rock-salt magnesia, Hg_Mg defect, charge -1, spin 1/2, about Oh symmetry, nucleus: Mg with 6 O at 2.10 to 2.11 Å, 5.15 Å from the atom with the most spin, mean of 24 alike
functional: DFT-HSE06
e²qQ/h for ²⁵Mg: 0.46 MHz
atomic spin population (Voronoi partitioning): 0.001 electrons

alpha-aluminum oxide, Mg_Al–N_O pair, charge +3, spin 1/2, about C1 symmetry, nucleus: Mg with 5 O at 1.89 to 2.16 Å and 1 N at 2.11 Å, part of the defect, 2.11 Å from the atom with the most spin
functional: r2SCAN on HSE06 geometries
e²qQ/h for ²⁵Mg: -14.7 MHz
atomic spin population (Voronoi partitioning): 0.005 electrons